First-principles data

Zn on Ga's site next to Zn on Ga's site in InGaZnO4 (space group P2/m) (Ga and Zn ordered in rows, charge +1, spin 3/2, about Cs symmetry, nucleus: Zn with 4 O at 1.95 to 2.00 Å, part of the defect, 2.52 Å from the atom with the most spin) was studied in PBEsol on HSE06 geometries (remark: a mean over unlike nuclei or directions), where its quadrupole coupling eQVzz/h of ⁶⁷Zn equals 6.31 MHz and its net spin on the atom (in its Voronoi cell) equals 0.031 electrons. A vacancy of Zn in wurtzite ZnO (space group P63mc) (charge -1, spin 1/2, about Cs symmetry, nucleus: Zn with 4 O at 1.96 to 1.99 Å, 3.55 Å from the atom with the most spin, mean of 2 alike) was studied in PBEsol on HSE06 geometries, where its quadrupole coupling eQVzz/h of ⁶⁷Zn equals 2.99 MHz and its net spin on the atom (in its Voronoi cell) equals 0.001 electrons.